Task: estimate the HSE06 hybrid DFT result for MnS6Sb2Tl3 [P-1].
Answer: calculated E_g 0.53 eV

Q: What does HSE06 hybrid DFT give for NbNiSe5 [Cmcm]?
A: The calculated E_g is 0.00 eV.

Q: What does HSE06 hybrid DFT give for C14H24N6O12S2Zn [P-1]?
A: The calculated E_g is 3.12 eV.

Task: estimate the HSE06 hybrid DFT result for Cl8Ga3K [C2/m].
Answer: calculated E_g 5.06 eV

Q: What does HSE06 hybrid DFT give for BCsSe2 [C2/c]?
A: The calculated E_g is 3.29 eV.

Q: What does HSE06 hybrid DFT give for MoP2O7 [P21/c]?
A: The calculated E_g is 2.03 eV.

Task: estimate the r2SCAN meta-GGA result for Al2Co4ScTi [P4/mmm].
Answer: calculated E_g 0.00 eV

Q: What does HSE06 hybrid DFT give for EuMgO6Si2 [C2/c]?
A: The calculated E_g is 2.89 eV.